formula; case; theory; remark; result
initially bare Ge(100), with buckled dimers (p(2×2)), after adsorbing 12.5 S per nm²; reaction S(g) → S(surface), 1.28 nm² cell; HSE06//r2SCAN+rVV10; "r2SCAN+rVV10 missed its lab check on metals; a rebuilt layer, which a real surface needn't reach"; average reaction energy from zero to this coverage -3.76 eV
O-covered (15.3 per nm²) rearranged C54-TiSi2(001), starting from the bare surface; reaction O(g) → O(surface), lateral cell area of 1.57 nm²; rev-vdW-DF2//r2SCAN+rVV10; "not checked against measurements; a rebuilt layer, which a real surface needn't reach"; average reaction energy from zero to this coverage -7.20 eV
initially clean Si(100)-p(2×2) with buckled dimers after adsorption of 13.5 S atoms per nm²; reaction H2S(g) → S(surface) + H2(g), lateral cell area of 1.18 nm²; r2SCAN+rVV10; "this method missed its lab check on metals; a rebuilt layer, which a real surface needn't reach"; average reaction energy from zero to this coverage -1.37 eV
rearranged OH-terminated amorphous SiO2 after adsorption of 1.4 HF/nm²; reaction HF(g) → HF(surface, split or whole), lateral cell area of 1.45 nm²; r2SCAN+rVV10; "not checked against measurements; a rebuilt layer, which a real surface needn't reach; one patch of a glass that a learned potential made"; "average reaction energy from zero to this coverage -1.23 eV; ΔE_r averaged over the coverage interval starting at 0.7 nm⁻² and ending at this coverage -1.25 eV"
4H-SiC(000-1) surface with every top C atom bearing one H, once 2.0 O/nm² have been adsorbed; reaction 1/2 O2(g) → O(surface), lateral cell area of 0.98 nm²; r2SCAN+rVV10; "this method missed its lab check on metals; a rebuilt layer, which a real surface needn't reach; on the hexagonally stacked one of this polytype's two terraces"; "average reaction energy from zero to this coverage -2.12 eV; ΔE_r averaged over the coverage interval starting at 1.0 nm⁻² and ending at this coverage -2.43 eV"
clean Ag(111) surface after uptake of 13.9 N atoms/nm²; reaction 1/2 N2(g) → N(surface), lateral cell area of 0.86 nm²; rev-vdW-DF2//r2SCAN+rVV10; "r2SCAN+rVV10 missed its lab check; a rebuilt layer, which a real surface needn't reach; the slab may be too thin"; "average reaction energy from zero to this coverage 2.65 eV; ΔE_r averaged over the coverage interval starting at 10.4 nm⁻² and ending at this coverage 2.99 eV"
(10-10) surface of GaN, capped with one OH per top-layer Ga and one H per top-layer N, in which 1.0 OH per nm² have been replaced by Br; reaction OH(surface) + 1/2 Br2(g) → Br(surface) + 1/2 O2(g) + 1/2 H2(g), lateral cell area of 0.99 nm²; HSE06//r2SCAN+rVV10; not checked against measurements; average reaction energy from zero to this coverage 1.43 eV
initially bare a-HfO2 with 10.0 HCl adsorbed per nm²; reaction HCl(g) → HCl(surface, split or whole), lateral cell area of 1.20 nm²; HSE06//r2SCAN+rVV10; "not checked against measurements; a rebuilt layer, which a real surface needn't reach; one patch of a glass that a learned potential made"; ΔE_r averaged over the coverage interval starting at 7.5 nm⁻² and ending at this coverage -0.52 eV
clean W(110) surface after uptake of 7.1 Br atoms/nm²; reaction Br(g) → Br(surface), lateral cell area of 0.85 nm²; rev-vdW-DF2//r2SCAN+rVV10; r2SCAN+rVV10 missed its lab check; average reaction energy from zero to this coverage -3.69 eV
initially bare Rh(100), after adsorbing 3.5 S per nm²; reaction S(g) → S(surface), 1.15 nm² cell; rev-vdW-DF2//r2SCAN+rVV10; r2SCAN+rVV10 missed its lab check; average reaction energy from zero to this coverage -6.14 eV
clean Al(100) surface after uptake of 6.3 Br atoms/nm²; reaction HBr(g) → Br(surface) + 1/2 H2(g), lateral cell area of 1.27 nm²; rev-vdW-DF2//r2SCAN+rVV10; "r2SCAN+rVV10 missed its lab check; a rebuilt layer, which a real surface needn't reach"; average reaction energy from zero to this coverage -1.46 eV
ZrN (100) surface, bare before adsorption, with 14.3 × 10¹⁴ O atoms/cm² adsorbed; reaction 1/2 O2(g) → O(surface), lateral cell area of 0.84 nm²; rev-vdW-DF2//r2SCAN+rVV10; "not checked against measurements; a rebuilt layer, which a real surface needn't reach; the slab may be too thin"; "average reaction energy from zero to this coverage -3.58 eV; ΔE_r averaged over the coverage interval starting at 9.5 nm⁻² and ending at this coverage -3.02 eV"
InP (110) surface, bare before adsorption, with 10.9 × 10¹⁴ Cl atoms/cm² adsorbed; reaction 1/2 Cl2(g) → Cl(surface), lateral cell area of 1.47 nm²; r2SCAN+rVV10; "this method missed its lab check on metals; a rebuilt layer, which a real surface needn't reach"; "average reaction energy from zero to this coverage -1.77 eV; ΔE_r averaged over the coverage interval starting at 8.2 nm⁻² and ending at this coverage -1.67 eV"
initially bare Si0.5Ge0.5(100), with buckled dimers (p(2×2)), after adsorbing 1.6 Cl per nm²; reaction Cl(g) → Cl(surface), 1.23 nm² cell; rev-vdW-DF2//r2SCAN+rVV10; "r2SCAN+rVV10 missed its lab check on metals; one random arrangement of the alloy"; average reaction energy from zero to this coverage -3.75 eV
initially bare HfN(100), after adsorbing 29.4 F per nm²; reaction F(g) → F(surface), 0.81 nm² cell; RPBE//r2SCAN+rVV10; "not checked against measurements; a rebuilt layer, which a real surface needn't reach; the slab may be too thin"; average reaction energy from zero to this coverage -4.80 eV
TiN (100) surface, bare before adsorption, with 1.4 × 10¹⁴ S atoms/cm² adsorbed; reaction 1/2 S2(g) → S(surface), lateral cell area of 0.71 nm²; rev-vdW-DF2//r2SCAN+rVV10; "not checked against measurements; a rebuilt layer, which a real surface needn't reach"; average reaction energy from zero to this coverage -1.50 eV